First-principles data

Compound	Symmetry	Case	Theory	Remark	PL band width W(0 K) for electron capture by the +4 state [eV]
monoclinic HfO2	P21/c	S on O's site, on the O site with 3 Hf neighbours at a mean 2.08 Å, net spin 0 μB at charge +4 and 1 μB at charge +3, in a metastable form at charge +3	DD-r²SCAN	it has rearranged away from the named sites; the same atoms are lower as another defect; a lower electronic state was found; one charge is never the lowest (negative U); such values missed their lab check	0.48